Simulation summary

Q: What does r2SCAN give for W4FeCoB4 (P4/mnc)?
A: The volume is 10.4 Å³ per atom.